Calculated properties

formula; method; r2SCAN Boltzmann-transport lattice thermal conductivity κ_l along the best-conducting direction at 300 K [W m⁻¹ K⁻¹]
monoclinic PdSe2; r2SCAN; 11.47